First-principles data

| Formula | Case | Functional | Remark | Result |
|---|---|---|---|---|
| gaseous Al(iPr-amd)(C2H5)2 | 10 Pa in 100 Pa of N2, iPr-amd: N,N'-diisopropylacetamidinate | unimolecular rate theory on ωB97M(2)//PBE0-D3(BJ) | the same calculation in ωB97M-V missed its lab check on main-group rates | lg(k/s⁻¹) at 100 °C, total for one-step unimolecular decomposition -18.4; lg(k/s⁻¹) at 200 °C, total for one-step unimolecular decomposition -11.8; lg(k/s⁻¹) at 300 °C, total for one-step unimolecular decomposition -7.4; lg(k/s⁻¹) at 400 °C, total for one-step unimolecular decomposition -4.4; T_dec (total one-step unimolecular decomposition rate = 0.01 s⁻¹) 495 °C |
| gaseous AlHCl2 | 10 Pa diluted in 100 Pa N2 | unimolecular rate theory on r²SCAN-D4//PBE0-D3(BJ) | the same calculation in ωB97M-V missed its lab check on main-group rates | lg(k/s⁻¹) at 100 °C, total for one-step unimolecular decomposition -25.8; lg(k/s⁻¹) at 200 °C, total for one-step unimolecular decomposition -17.9; lg(k/s⁻¹) at 300 °C, total for one-step unimolecular decomposition -12.8; lg(k/s⁻¹) at 400 °C, total for one-step unimolecular decomposition -9.3; T_dec (total one-step unimolecular decomposition rate = 0.01 s⁻¹) 800 °C |
| gaseous Al(CH2CHCH2)(N(CH3)2)2 | 10 Pa in 100 Pa of N2 | unimolecular rate theory on ωB97M(2)//PBE0-D3(BJ) | the same calculation in ωB97M-V missed its lab check on main-group rates | lg(k/s⁻¹) at 100 °C, total for one-step unimolecular decomposition -9.7; lg(k/s⁻¹) at 200 °C, total for one-step unimolecular decomposition -4.9; lg(k/s⁻¹) at 300 °C, total for one-step unimolecular decomposition -1.8; lg(k/s⁻¹) at 400 °C, total for one-step unimolecular decomposition 0.4; T_dec (total one-step unimolecular decomposition rate = 0.01 s⁻¹) 295 °C |
| gaseous Al(CH3O)I2 | 10 Pa diluted in 100 Pa N2 | unimolecular rate theory on ωB97M(2)//PBE0-D3(BJ) | the same calculation in ωB97M-V missed its lab check on main-group rates | lg(k/s⁻¹) at 100 °C, total for one-step unimolecular decomposition -13.3; lg(k/s⁻¹) at 200 °C, total for one-step unimolecular decomposition -7.7; lg(k/s⁻¹) at 300 °C, total for one-step unimolecular decomposition -4.1; lg(k/s⁻¹) at 400 °C, total for one-step unimolecular decomposition -1.5; T_dec (total one-step unimolecular decomposition rate = 0.01 s⁻¹) 375 °C |
| gaseous AlH(CH3)Cl | 10 Pa diluted in 100 Pa N2 | unimolecular rate theory on CCSD(T)//PBE0-D3(BJ) | the same calculation in ωB97M-V missed its lab check on main-group rates | lg(k/s⁻¹) at 100 °C, total for one-step unimolecular decomposition -28.9; lg(k/s⁻¹) at 200 °C, total for one-step unimolecular decomposition -19.9; lg(k/s⁻¹) at 300 °C, total for one-step unimolecular decomposition -13.9; lg(k/s⁻¹) at 400 °C, total for one-step unimolecular decomposition -9.7; T_dec (total one-step unimolecular decomposition rate = 0.01 s⁻¹) 720 °C |
| gaseous BH2Br | 10 Pa diluted in 100 Pa N2 | unimolecular rate theory on r²SCAN-D4//PBE0-D3(BJ) | the same calculation in ωB97M-V missed its lab check on main-group rates; the program warned about an electronic state | lg(k/s⁻¹) at 100 °C, total for one-step unimolecular decomposition -39.3; lg(k/s⁻¹) at 200 °C, total for one-step unimolecular decomposition -28.6; lg(k/s⁻¹) at 300 °C, total for one-step unimolecular decomposition -21.7; lg(k/s⁻¹) at 400 °C, total for one-step unimolecular decomposition -16.8 |
| gaseous Al(C2H5)2(MeCp) | 10 Pa diluted in 100 Pa N2 | unimolecular rate theory on CCSD(T)//PBE0-D3(BJ) | the same calculation in ωB97M-V missed its lab check on main-group rates | lg(k/s⁻¹) at 100 °C, total for one-step unimolecular decomposition -10.2; lg(k/s⁻¹) at 200 °C, total for one-step unimolecular decomposition -5.3; lg(k/s⁻¹) at 300 °C, total for one-step unimolecular decomposition -2.1; lg(k/s⁻¹) at 400 °C, total for one-step unimolecular decomposition 0.1; T_dec (total one-step unimolecular decomposition rate = 0.01 s⁻¹) 305 °C |
| gaseous Al(CH3CH(CH2)CH3)I2 | 10 Pa diluted in 100 Pa N2 | unimolecular rate theory on ωB97M(2)//PBE0-D3(BJ) | the same calculation in ωB97M-V missed its lab check on main-group rates | lg(k/s⁻¹) at 100 °C, total for one-step unimolecular decomposition -4.2; lg(k/s⁻¹) at 200 °C, total for one-step unimolecular decomposition -0.6; lg(k/s⁻¹) at 300 °C, total for one-step unimolecular decomposition 1.7; lg(k/s⁻¹) at 400 °C, total for one-step unimolecular decomposition 3.3; T_dec (total one-step unimolecular decomposition rate = 0.01 s⁻¹) 155 °C |